Within r2SCAN+rVV10, a surface Si atom (bonded to 3 O, and to O of the adsorbate; 1.5 Å below the adsorbate-free surface's top heavy atom) beside reacted acetone (turned into C4H9O (with CH3 from the slab, on Si)) on amorphous SiO₂ with 4.1 Si-CH₃ groups/nm² (θ = 0.69 nm⁻²) (remark: one small patch, and a learned potential made the glass; other products may be lower) is found to have a Si-O bond length (min) of 1.62 Å, a max. Si-O bond distance of 1.66 Å and a Si–O(ads) bond length of 1.62 Å.
Within HSE06 on r2SCAN geometries, a Zn atom (bonded to 4 O; 3.24 Å from the defect) at interstitial H (charge +1; as a hydroxyl; nearest metals In at 2.6 Å, Ga at 2.6 Å, In at 2.8 Å, In at 3.1 Å and In at 3.1 Å) in a-In–Ga–Zn–O with cation ratio In:Ga:Zn = 3:2:1 (remark: such values missed their lab check; a learned potential made the glass; includes a lasting rearrangement of the glass) is found to have a ⁶⁷Zn quadrupole coupling constant (C_Q) of 18.6 MHz.